| crystal | case | theory | remark | pre-reaction complex (PRC) formation energy from the free gas molecule and the empty glass host [eV] |
|---|---|---|---|---|
| phosphorus-doped oxide (PSG) with 1 P per 8 Si (Si32P4O74 cell) | reaction Si-O + NH3 → Si-NH2 + H-O of one molecule with one Si-O bond, at one 1.62 Å bond picked as typical, with the attacked Si bonded to 4 O, and the leaving O to 2 Si at an angle of 131° to the bond | rev-vdW-DF2 on r2SCAN+rVV10 geometries | not checked against measurements; the glass is a bond-switching model | -0.13 |
| low-k organosilicate glass (SiCOH) with a 1:3 CH3:Si ratio (Si30C10O55H30 supercell) | reaction Si-CH3 + NH3 → Si-NH2 + CH4 of one molecule with one Si-CH3 bond, at one 1.83 Å bond picked as typical, with the attacked Si bonded to 3 O and 1 C, and the leaving C to 3 H and 1 Si at angles of 109°, 111° and 112° to the bond | rev-vdW-DF2 on r2SCAN+rVV10 geometries | not checked against measurements; the glass is a bond-switching model | -0.36 |